Relaxed structures from a DFT study of interstitial O near the interface of SiO2 on Si(111)

They can include metastable forms and reference structures, such as a clean host or a free molecule. Learned potentials proposed many of the starting structures, and made any amorphous part.

A periodic cell (H6O86Si182), relaxed in HSE06:
274
Lattice="11.5491 0 0 0 13.3358 0 -0.2515 0.7446 30.4363" pbc="T T T"
Si 7.59 0.188 0.65
Si 9.517 3.602 0.554
Si 11.394 0.248 0.708
Si 1.933 3.428 0.741
Si 0.008 6.874 0.74
Si 9.544 10.216 0.668
Si 1.831 10.264 0.749
Si 5.578 10.31 0.687
Si 3.746 0.365 0.808
Si 5.647 3.583 0.834
Si 3.713 6.964 0.809
Si 7.601 6.843 0.851
Si 7.624 2.45 1.4
Si 11.432 2.485 1.434
Si 7.555 9.149 1.376
Si 1.872 5.696 1.499
Si 9.587 5.785 1.487
Si 11.466 9.117 1.485
Si 9.505 12.434 1.481
Si 1.813 12.506 1.458
Si 5.651 12.503 1.497
Si 5.636 5.811 1.571
Si 3.729 9.171 1.586
Si 3.795 2.483 1.761
Si 7.633 2.47 3.786
Si 11.455 2.489 3.813
Si 9.571 5.797 3.84
Si 11.46 9.136 3.837
Si 7.598 9.153 3.77
Si 1.827 12.496 3.826
Si 9.528 12.467 3.834
Si 1.857 5.768 3.858
Si 5.671 5.822 3.906
Si 3.762 9.167 3.913
Si 5.678 12.493 3.854
Si 3.775 2.485 4.048
Si 9.541 1.362 4.606
Si 7.626 4.697 4.598
Si 11.473 4.689 4.649
Si 1.833 8.013 4.617
Si 9.521 8.036 4.596
Si 5.698 8.054 4.646
Si 7.602 11.36 4.611
Si 11.459 11.366 4.613
Si 1.807 1.364 4.662
Si 5.731 1.364 4.667
Si 3.768 4.719 4.727
Si 3.747 11.398 4.654
Si 1.828 1.368 7.016
Si 5.727 1.37 7.009
Si 9.55 1.375 6.967
Si 7.636 4.714 6.957
Si 11.48 4.707 6.995
Si 1.848 8.032 6.968
Si 9.541 8.045 6.966
Si 5.711 8.057 6.997
Si 3.767 11.393 7.006
Si 7.625 11.369 6.97
Si 11.467 11.376 6.969
Si 3.779 4.721 7.051
Si 1.835 10.257 7.75
Si 7.64 0.25 7.769
Si 3.778 0.28 7.786
Si 11.452 0.253 7.784
Si 1.846 3.597 7.786
Si 5.725 3.603 7.761
Si 9.548 3.6 7.75
Si 3.778 6.95 7.778
Si 7.625 6.933 7.775
Si 11.472 6.937 7.759
Si 5.699 10.28 7.776
Si 9.549 10.266 7.764
Si 3.791 0.287 10.145
Si 7.642 0.26 10.117
Si 11.46 0.262 10.139
Si 1.861 3.61 10.129
Si 5.742 3.612 10.104
Si 9.561 3.617 10.098
Si -0.053 6.948 10.116
Si 3.79 6.948 10.121
Si 7.635 6.948 10.139
Si 1.84 10.259 10.101
Si 5.714 10.287 10.13
Si 9.563 10.28 10.128
Si -0.078 2.5 10.88
Si 3.811 2.535 10.885
Si 7.657 2.483 10.884
Si 1.872 5.832 10.909
Si 5.703 5.823 10.909
Si 9.574 5.842 10.886
Si -0.079 9.157 10.938
Si 3.777 9.173 10.875
Si 7.643 9.181 10.917
Si 1.853 12.481 10.868
Si 5.718 12.504 10.928
Si 9.537 12.493 10.954
Si -0.06 2.513 13.219
Si 7.683 2.488 13.229
Si 3.835 2.571 13.229
Si 9.602 5.856 13.232
Si 3.782 9.178 13.211
Si 1.861 12.475 13.206
Si 1.895 5.838 13.268
Si 5.707 5.82 13.267
Si -0.081 9.157 13.312
Si 7.659 9.196 13.277
Si 5.727 12.516 13.291
Si 9.524 12.511 13.323
Si 1.906 1.399 13.833
Si 7.682 4.721 13.934
Si 5.715 8.069 13.941
Si 5.734 1.434 14.013
Si -0.034 4.727 14.022
Si 1.885 8.059 14.037
Si -0.085 11.405 14.03
Si 3.789 11.385 14.011
Si 9.597 1.413 14.099
Si 9.531 8.04 14.128
Si 3.788 4.754 14.18
Si 7.608 11.388 14.183
Si 1.963 1.387 16.116
Si 7.722 4.699 16.247
Si 5.72 8.076 16.256
Si 5.74 1.462 16.353
Si 0.011 4.749 16.37
Si 1.905 8.07 16.386
Si -0.114 11.419 16.373
Si 3.772 11.38 16.354
Si 9.642 1.448 16.484
Si 9.504 7.995 16.522
Si 3.798 4.771 16.623
Si 7.576 11.385 16.603
Si 3.831 13.619 17.014
Si 1.802 10.306 17.076
Si 0.106 13.67 17.057
Si 1.847 3.486 17.155
Si 5.828 3.69 17.163
Si 9.646 3.714 17.225
Si 7.478 6.833 17.155
Si -0.014 6.967 17.162
Si 9.556 10.243 17.234
Si 7.64 13.708 17.151
Si 3.874 7.088 17.289
Si 5.588 10.192 17.26
H 3.78 13.646 18.492
O 0.569 0.498 18.641
O 1.571 3.017 18.73
O 6.95 6.51 18.707
O 1.687 10.321 18.706
O 7.472 0.67 18.767
O 6.162 3.932 18.77
O 9.758 3.939 18.863
O 4.149 7.478 18.892
O 5.255 9.887 18.866
O 9.725 10.131 18.878
Si 1.253 1.654 19.55
Si 0.218 6.847 19.49
Si 6.603 5.221 19.658
H 1.265 5.864 19.846
Si 4.565 8.758 19.833
O 10.313 6.292 20.039
O 8.094 11.829 20.001
O 0.656 8.302 20.107
Si 1.65 9.591 20.136
Si 8.086 13.429 20.125
Si 9.568 4.848 20.2
O 9.586 0.62 20.335
O 2.603 1.106 20.25
Si 8.983 10.513 20.253
O 7.979 4.957 20.462
O 3.179 9.234 20.519
O 5.379 5.432 20.702
O 7.955 9.377 20.718
O 0.226 1.921 20.762
O 5.588 8.503 21.088
O 1.121 10.681 21.193
O 7.236 0.558 21.38
O 10.048 10.724 21.43
Si 10.693 0.943 21.454
O 10.183 4.165 21.506
O 4.787 1.407 21.588
Si 3.188 1.458 21.707
Si 6.837 9.213 21.863
O -0.175 12.904 21.941
Si -0.115 11.292 22.011
O 2.71 2.941 22.152
Si 5.228 5.527 22.313
Si 6.073 0.901 22.404
O 1.41 6.738 22.618
O 6.377 10.59 22.576
O 10.092 1.815 22.683
O 6.652 6.107 22.771
O 3.963 6.437 22.766
O 2.647 13.753 22.833
Si 10.461 3.392 22.882
O 5.169 4.088 23.042
H 0.613 7.107 22.996
O 7.573 8.43 23.09
O 0.44 3.523 23.301
O 5.657 12.953 23.254
O 6.627 2.002 23.432
Si 2.005 3.377 23.548
O 0.031 10.804 23.531
Si 2.594 6.298 23.635
Si 6.087 11.536 23.849
Si 7.218 7.087 23.886
O 9.655 4.064 24.088
O 2.54 4.765 24.107
Si 6.005 3.287 24.163
Si 2.268 0.666 24.397
O 2.327 2.253 24.66
O 8.444 6.366 24.662
O 4.846 11.033 24.743
O 0.755 13.555 24.682
O 7.357 11.708 24.849
H 9.873 13.008 24.85
O 7.211 4.073 24.864
O 5.96 7.531 24.884
Si 0.747 10.534 24.942
O 2.326 10.834 24.912
O 2.391 7.098 25.034
Si 8.629 4.79 25.072
O 5.43 6.238 25.264
O 0.612 8.978 25.296
O 3.319 13.205 25.329
O 5.001 2.857 25.353
Si 3.573 11.62 25.543
Si 11.111 12.993 25.623
O 0.039 11.49 26.033
Si 1.491 7.892 26.104
Si 7.564 11.937 26.44
O 9.119 4.652 26.605
O 7.592 13.498 26.84
Si 5.013 3.09 26.947
Si 5.643 6.065 26.902
O 8.959 11.245 26.879
O 10.913 13.879 26.949
O 0.359 7.098 26.974
O 3.789 11.389 27.132
O 5.743 4.507 27.244
O 7.02 6.807 27.208
O 2.515 8.523 27.183
O 6.381 11.248 27.268
O 3.537 3.175 27.558
O 5.789 1.887 27.675
O 4.367 6.663 27.655
O 8.307 2.481 27.772
O 10.833 3.047 27.806
O 10.624 9.32 27.808
Si 7.258 1.291 27.943
Si 9.354 3.687 27.883
O 1.479 1.69 27.986
O 4.922 9.176 27.992
Si 5.033 10.786 27.981
Si -0.116 1.569 28.061
O 9.47 6.994 28.08
Si 10.905 7.736 28.08
Si 3.754 8.075 28.113
O 8.04 9.146 28.093
Si 9.28 10.193 28.058
Si 7.963 7.545 28.261
Si 2.616 2.562 28.717
O 9.196 4.405 29.332
O 7.328 14.055 29.448
O 10.989 0.999 29.504
O -0.011 7.561 29.546
O 9.374 10.99 29.456
O 5.051 11.281 29.51
O 3.459 1.532 29.645
O 1.957 3.777 29.583
O 3.276 7.894 29.626
O 7.295 7.24 29.682
H 1.628 10.968 29.695
H 5.233 4.332 29.792

A periodic cell (H6O86Si182), relaxed in HSE06:
274
Lattice="11.5491 0 0 0 13.3358 0 -0.2515 0.7446 30.4363" pbc="T T T"
Si 9.535 3.587 0.598
Si 7.586 0.169 0.653
Si 11.427 0.236 0.706
Si 1.962 3.42 0.721
Si 0.016 6.864 0.739
Si 9.567 10.227 0.675
Si 1.842 10.254 0.741
Si 5.585 10.292 0.692
Si 3.773 0.362 0.792
Si 5.669 3.578 0.836
Si 3.736 6.924 0.766
Si 7.61 6.827 0.89
Si 7.633 2.431 1.412
Si 11.464 2.472 1.433
Si 7.574 9.143 1.37
Si 1.886 5.685 1.486
Si 9.603 5.775 1.513
Si 11.478 9.108 1.486
Si 9.521 12.441 1.478
Si 1.841 12.496 1.453
Si 5.657 12.484 1.508
Si 5.643 5.797 1.596
Si 3.735 9.136 1.555
Si 3.814 2.476 1.756
Si 7.635 2.457 3.795
Si 11.469 2.478 3.813
Si 1.863 5.758 3.85
Si 7.605 9.147 3.766
Si 11.465 9.127 3.838
Si 1.839 12.486 3.822
Si 9.533 12.466 3.831
Si 5.671 5.809 3.924
Si 9.579 5.788 3.86
Si 3.763 9.143 3.89
Si 5.679 12.481 3.861
Si 3.781 2.476 4.044
Si 9.549 1.357 4.607
Si 7.629 4.685 4.606
Si 1.836 8.001 4.614
Si 5.702 8.047 4.644
Si 9.524 8.031 4.602
Si 3.75 11.376 4.646
Si 7.608 11.353 4.609
Si 11.464 11.36 4.607
Si 1.816 1.352 4.665
Si 5.732 1.353 4.673
Si 3.766 4.707 4.733
Si 11.483 4.678 4.653
Si 1.827 1.361 7.019
Si 5.721 1.363 7.014
Si 9.548 1.37 6.967
Si 7.632 4.707 6.965
Si 11.48 4.699 6.998
Si 1.845 8.025 6.967
Si 9.537 8.041 6.971
Si 5.706 8.054 6.996
Si 3.763 11.381 7
Si 7.622 11.365 6.968
Si 11.464 11.372 6.964
Si 3.772 4.712 7.056
Si 1.83 10.251 7.746
Si 7.637 0.246 7.769
Si 11.448 0.248 7.784
Si 3.775 0.269 7.786
Si 1.841 3.588 7.795
Si 5.717 3.596 7.767
Si 9.545 3.593 7.752
Si 3.774 6.944 7.778
Si 7.619 6.929 7.776
Si 11.468 6.932 7.758
Si 5.695 10.276 7.776
Si 9.545 10.264 7.764
Si 3.78 0.283 10.147
Si 7.63 0.26 10.117
Si 11.447 0.261 10.139
Si 1.847 3.605 10.137
Si 5.727 3.609 10.11
Si 9.549 3.611 10.099
Si -0.065 6.945 10.115
Si 3.778 6.945 10.122
Si 7.622 6.947 10.141
Si 1.828 10.258 10.097
Si 5.702 10.287 10.129
Si 9.551 10.282 10.127
Si 3.796 2.53 10.893
Si 7.643 2.481 10.888
Si 11.456 2.496 10.889
Si 1.859 5.83 10.911
Si 5.69 5.82 10.913
Si 9.56 5.836 10.881
Si -0.091 9.157 10.932
Si 3.763 9.172 10.871
Si 7.629 9.182 10.916
Si 1.839 12.481 10.866
Si 5.708 12.504 10.933
Si 9.522 12.494 10.957
Si -0.085 2.512 13.231
Si 7.659 2.49 13.235
Si 3.811 2.569 13.238
Si 9.581 5.849 13.224
Si 3.761 9.18 13.207
Si 1.838 12.48 13.203
Si 1.874 5.839 13.27
Si 5.686 5.82 13.271
Si -0.099 9.162 13.302
Si 7.637 9.202 13.276
Si 5.71 12.521 13.298
Si 9.5 12.516 13.327
Si 1.881 1.399 13.849
Si 7.662 4.722 13.941
Si 5.694 8.072 13.936
Si 5.711 1.438 14.026
Si -0.056 4.729 14.027
Si 1.861 8.063 14.032
Si -0.107 11.41 14.025
Si 3.766 11.39 13.999
Si 9.568 1.416 14.113
Si 9.512 8.036 14.099
Si 3.765 4.755 14.184
Si 7.589 11.392 14.198
Si 1.926 1.391 16.136
Si 5.69 8.085 16.249
Si 7.696 4.708 16.257
Si 3.742 11.393 16.336
Si 5.705 1.48 16.369
Si -0.018 4.758 16.376
Si 1.869 8.081 16.379
Si 11.406 11.432 16.367
Si 9.599 1.46 16.503
Si 9.481 7.991 16.479
Si 3.764 4.778 16.628
Si 7.56 11.397 16.626
Si 3.801 13.624 17.02
Si 7.459 6.852 17.139
Si 1.772 10.32 17.065
Si 0.059 13.681 17.072
Si 1.81 3.493 17.168
Si 5.798 3.714 17.181
Si 9.619 3.729 17.246
Si -0.047 6.978 17.164
Si 5.555 10.208 17.241
Si 9.544 10.22 17.211
Si 7.595 13.726 17.187
Si 3.837 7.099 17.275
H 3.755 13.626 18.499
O 0.482 0.518 18.669
O 1.516 3.024 18.742
O 6.958 6.553 18.703
O 1.641 10.345 18.693
O 7.394 0.716 18.8
O 6.125 3.987 18.787
O 5.18 9.921 18.84
O 9.753 9.987 18.843
O 9.742 3.959 18.884
O 4.103 7.496 18.878
Si 0.195 6.871 19.495
Si 1.205 1.661 19.565
Si 6.597 5.277 19.661
H 1.269 5.908 19.825
Si 4.499 8.788 19.805
O 8.497 11.984 19.811
O 10.316 6.289 20.079
O 0.615 8.331 20.114
Si 1.599 9.626 20.129
Si 8.097 13.498 20.129
O 2.569 1.108 20.232
Si 9.55 4.857 20.229
Si 9.043 10.526 20.181
O 9.427 0.99 20.457
O 7.961 4.991 20.473
O 3.124 9.26 20.508
O 7.778 9.625 20.571
O 5.394 5.535 20.715
O 0.235 1.923 20.822
O 5.526 8.556 21.057
O 1.086 10.737 21.176
O 10.042 10.556 21.43
O 7.139 13.555 21.399
Si 10.638 1.021 21.514
O 4.772 1.288 21.519
O 10.117 4.154 21.549
Si 3.184 1.429 21.683
Si 6.742 9.366 21.767
O 11.16 12.875 21.866
Si 11.366 11.276 21.999
O 2.818 2.933 22.161
Si 5.263 5.646 22.322
Si 6.034 0.809 22.385
O 1.404 6.675 22.601
O 6.203 10.659 22.562
O 10.199 1.861 22.83
O 6.635 6.349 22.791
O 3.963 6.504 22.788
O 2.604 13.75 22.816
Si 10.538 3.451 22.926
O 7.749 8.646 22.88
O 5.276 4.197 23.037
H 0.557 6.937 22.96
O 0.542 3.655 23.187
O 6.631 2.013 23.262
O 5.577 13.003 23.402
Si 2.075 3.403 23.527
O 0.005 10.845 23.528
Si 2.592 6.303 23.638
Si 6.007 11.543 23.899
Si 6.064 3.268 24.088
O 2.641 4.768 24.122
O 7.044 8.536 24.146
O 9.831 4.132 24.191
Si 6.991 6.886 24.255
Si 2.224 0.67 24.379
O 2.289 2.258 24.643
O 0.707 13.557 24.637
O 7.328 3.947 24.8
O 8.399 6.287 24.783
O 4.787 11.022 24.805
Si 0.691 10.552 24.949
O 7.317 11.683 24.853
H 9.817 13.061 24.885
O 2.337 7.114 25.021
O 2.273 10.834 24.954
Si 8.691 4.726 25.132
O 5.723 6.451 25.175
O 5.057 2.847 25.285
O 0.547 8.993 25.294
O 3.254 13.212 25.336
Si 3.512 11.633 25.583
Si 11.079 13.028 25.618
O -0.019 11.517 26.03
Si 1.431 7.905 26.094
Si 7.533 11.908 26.444
O 9.102 4.582 26.681
Si 5.675 6.148 26.765
O 7.573 13.47 26.845
Si 5.077 3.145 26.877
O 8.923 11.212 26.889
O 10.95 13.931 26.938
O 0.308 7.093 26.957
O 5.785 4.585 27.114
O 6.98 6.939 27.244
O 2.441 8.533 27.193
O 3.741 11.422 27.174
O 6.343 11.229 27.267
O 4.313 6.692 27.402
O 3.612 3.194 27.53
O 5.887 1.984 27.632
O 10.608 9.32 27.823
O 8.444 2.367 27.866
O 10.915 3.078 27.873
Si 7.289 1.271 27.954
O 1.549 1.701 27.961
Si 9.406 3.643 27.955
Si 3.725 8.045 28.043
O 4.866 9.176 27.962
Si 4.993 10.783 27.986
Si -0.046 1.584 28.069
O 9.442 7 28.097
Si 10.88 7.733 28.085
Si 9.282 10.211 28.099
Si 7.949 7.571 28.33
O 8.041 9.178 28.259
Si 2.69 2.575 28.69
O 9.21 4.39 29.378
O 11.072 0.977 29.5
O -0.017 7.548 29.543
O 9.43 11.054 29.465
O 5.043 11.26 29.519
O 7.261 14.018 29.455
O 3.521 1.54 29.629
O 2.019 3.78 29.566
O 3.345 7.746 29.568
O 7.29 7.184 29.731
H 1.622 10.961 29.687
H 5.261 4.339 29.792

A periodic cell (H6O86Si182, charge -1, net moment 1 μB), relaxed in HSE06:
274
Lattice="11.5491 0 0 0 13.3358 0 -0.2515 0.7446 30.4363" pbc="T T T"
Si 9.522 3.607 0.546
Si 7.585 0.191 0.637
Si 11.416 0.265 0.699
Si 0.014 6.885 0.736
Si 3.74 6.92 0.731
Si 9.562 10.245 0.662
Si 1.832 10.27 0.732
Si 5.579 10.314 0.655
Si 3.754 0.378 0.806
Si 1.935 3.439 0.753
Si 5.657 3.594 0.833
Si 7.61 6.848 0.871
Si 7.629 2.452 1.393
Si 11.435 2.495 1.44
Si 7.566 9.165 1.352
Si 1.884 5.709 1.488
Si 9.599 5.788 1.49
Si 3.734 9.142 1.516
Si 11.47 9.127 1.484
Si 1.825 12.51 1.454
Si 5.652 12.502 1.489
Si 9.515 12.459 1.47
Si 5.646 5.813 1.588
Si 3.804 2.495 1.762
Si 7.636 2.473 3.78
Si 11.458 2.494 3.815
Si 1.863 5.776 3.848
Si 9.579 5.799 3.84
Si 11.464 9.142 3.834
Si 7.603 9.163 3.751
Si 1.833 12.499 3.821
Si 5.679 12.494 3.845
Si 9.533 12.48 3.825
Si 5.673 5.824 3.915
Si 3.765 9.154 3.859
Si 3.78 2.49 4.048
Si 9.543 1.37 4.608
Si 7.631 4.699 4.597
Si 11.481 4.695 4.649
Si 1.839 8.019 4.607
Si 9.522 8.042 4.589
Si 5.701 8.063 4.632
Si 3.75 11.384 4.631
Si 7.607 11.367 4.602
Si 11.461 11.373 4.608
Si 1.811 1.367 4.66
Si 5.734 1.365 4.663
Si 3.768 4.724 4.73
Si 1.828 1.373 7.013
Si 5.727 1.374 7.005
Si 9.549 1.382 6.968
Si 7.637 4.719 6.955
Si 11.483 4.713 6.993
Si 1.85 8.039 6.96
Si 5.709 8.067 6.986
Si 9.54 8.052 6.96
Si 3.766 11.389 6.989
Si 7.625 11.376 6.963
Si 11.466 11.383 6.964
Si 3.777 4.726 7.052
Si 1.834 10.262 7.746
Si 3.778 0.279 7.775
Si 7.639 0.255 7.769
Si 11.451 0.259 7.783
Si 1.845 3.602 7.789
Si 5.723 3.607 7.76
Si 9.549 3.607 7.752
Si 7.622 6.94 7.769
Si 11.472 6.945 7.754
Si 3.778 6.958 7.776
Si 5.699 10.286 7.772
Si 9.547 10.272 7.762
Si 3.787 0.291 10.137
Si 7.638 0.268 10.117
Si 11.455 0.269 10.138
Si 1.856 3.616 10.13
Si 5.738 3.619 10.101
Si 9.557 3.625 10.099
Si -0.058 6.956 10.112
Si 3.786 6.956 10.12
Si 7.629 6.955 10.135
Si 1.835 10.265 10.099
Si 5.71 10.294 10.127
Si 9.558 10.288 10.126
Si -0.084 2.507 10.883
Si 3.806 2.539 10.883
Si 7.652 2.491 10.885
Si 1.867 5.839 10.911
Si 5.698 5.83 10.91
Si 9.568 5.852 10.888
Si -0.085 9.163 10.938
Si 3.772 9.181 10.876
Si 7.638 9.187 10.918
Si 1.849 12.488 10.865
Si 5.713 12.512 10.928
Si 9.532 12.5 10.955
Si -0.071 2.522 13.222
Si 7.673 2.498 13.231
Si 3.828 2.579 13.227
Si 9.591 5.868 13.237
Si 3.774 9.186 13.213
Si 1.854 12.484 13.203
Si 1.886 5.846 13.271
Si 5.698 5.827 13.269
Si -0.091 9.163 13.312
Si 7.651 9.203 13.278
Si 5.718 12.526 13.291
Si 9.516 12.52 13.325
Si 1.898 1.408 13.832
Si 7.673 4.731 13.941
Si 5.707 8.076 13.945
Si 5.725 1.444 14.017
Si -0.046 4.736 14.028
Si 1.874 8.068 14.041
Si -0.09 11.413 14.028
Si 3.781 11.394 14.012
Si 9.585 1.423 14.104
Si 9.52 8.05 14.142
Si 3.779 4.761 14.184
Si 7.597 11.396 14.182
Si 1.949 1.398 16.114
Si 7.707 4.711 16.256
Si 5.708 8.083 16.26
Si 5.726 1.475 16.359
Si -0.007 4.761 16.376
Si 1.888 8.079 16.389
Si -0.124 11.428 16.369
Si 3.76 11.389 16.355
Si 9.624 1.461 16.491
Si 9.488 8.007 16.542
Si 3.785 4.781 16.63
Si 7.56 11.393 16.599
Si 3.816 13.629 17.013
Si 0.088 13.679 17.048
Si 1.791 10.315 17.084
Si 1.829 3.496 17.154
Si 5.817 3.702 17.179
Si 9.627 3.728 17.241
Si 7.459 6.839 17.176
Si -0.027 6.977 17.175
Si 9.543 10.265 17.237
Si 7.623 13.713 17.155
Si 3.858 7.101 17.294
Si 5.572 10.199 17.264
H 3.76 13.658 18.491
O 0.552 0.506 18.627
O 1.545 3.025 18.724
O 6.922 6.508 18.716
O 1.686 10.329 18.711
O 7.449 0.665 18.766
O 6.154 3.94 18.779
O 9.73 3.958 18.874
O 4.126 7.493 18.886
O 5.234 9.895 18.858
O 9.722 10.205 18.873
Si 1.222 1.662 19.547
Si 0.208 6.85 19.508
Si 6.571 5.231 19.692
Si 4.572 8.758 19.848
H 1.252 5.859 19.851
O 10.298 6.302 20.038
O 8.036 11.834 20.033
O 0.662 8.306 20.103
Si 1.651 9.6 20.148
Si 8.064 13.434 20.136
O 2.567 1.107 20.24
Si 9.544 4.866 20.223
O 9.58 0.595 20.303
Si 8.948 10.522 20.258
O 7.956 4.972 20.481
O 3.181 9.246 20.526
O 7.955 9.344 20.65
O 0.187 1.93 20.745
O 5.335 5.422 20.711
O 5.608 8.465 21.056
O 1.098 10.687 21.193
O 7.254 0.639 21.383
Si 10.659 0.946 21.444
O 10.021 10.744 21.426
O 4.767 1.327 21.53
O 10.173 4.179 21.516
Si 3.179 1.436 21.694
Si 6.917 9.068 21.873
O 11.357 12.916 21.937
Si -0.142 11.302 22.011
O 2.741 2.925 22.159
Si 5.167 5.56 22.335
Si 6.033 0.833 22.391
O 1.253 6.66 22.641
O 6.436 10.448 22.595
O 10.03 1.821 22.655
O 3.813 6.388 22.714
O 6.482 6.288 22.793
O 2.629 13.734 22.817
Si 10.447 3.386 22.887
O 5.179 4.092 23.023
H 0.437 6.96 23.043
O 7.721 8.237 22.974
O 5.663 12.806 23.119
O 0.445 3.417 23.25
O 6.463 1.9 23.495
Si 2.002 3.342 23.547
O 0.005 10.821 23.532
Si 2.483 6.264 23.626
Si 6.1 11.427 23.817
O 9.724 4.085 24.121
O 2.464 4.741 24.139
Si 7.017 7.116 24.115
Si 5.972 3.278 24.163
Si 2.269 0.644 24.386
O 2.339 2.225 24.662
O 8.38 6.322 24.669
O 4.83 11.006 24.717
O 0.752 13.545 24.669
O 7.28 3.922 24.812
O 7.34 11.719 24.836
O 6.585 8.508 24.909
Si 0.719 10.544 24.943
O 2.3 10.829 24.902
H 9.859 13.051 24.877
O 2.319 7.098 25.009
Si 8.613 4.783 25.054
O 5.787 6.279 25.106
O 0.569 8.994 25.31
O 3.324 13.183 25.308
O 4.957 2.952 25.377
Si 3.57 11.595 25.516
Si 11.11 13.013 25.627
O 0.02 11.505 26.037
Si 1.451 7.898 26.099
Si 7.538 11.92 26.424
O 9.085 4.628 26.609
Si 5.726 6.128 26.683
O 7.555 13.481 26.843
O 8.936 11.242 26.887
Si 5.065 3.203 26.96
O 0.325 7.104 26.976
O 10.955 13.91 26.952
O 3.773 11.367 27.111
O 5.827 4.597 27.224
O 7.002 6.925 27.239
O 2.477 8.524 27.184
O 4.356 6.694 27.333
O 6.364 11.221 27.255
O 3.604 3.273 27.625
O 5.839 1.976 27.666
O 8.397 2.412 27.814
O 10.874 3.091 27.807
O 10.617 9.341 27.822
Si 7.267 1.294 27.934
Si 9.37 3.683 27.875
Si -0.068 1.615 28.047
O 1.528 1.745 27.953
Si 3.769 8.011 28.013
O 4.891 9.165 28.022
Si 5.015 10.767 27.962
O 9.455 7.019 28.122
Si 10.888 7.753 28.085
Si 9.285 10.227 28.085
Si 7.949 7.583 28.304
O 8.05 9.194 28.26
Si 2.652 2.607 28.717
O 9.206 4.398 29.333
O 7.29 14.046 29.445
O 11.057 1.037 29.497
O -0.001 7.584 29.548
O 3.364 7.676 29.538
O 9.438 11.071 29.458
O 5.044 11.298 29.488
O 3.469 1.552 29.65
O 1.955 3.79 29.602
O 7.293 7.211 29.721
H 1.597 10.989 29.678
H 5.241 4.359 29.793
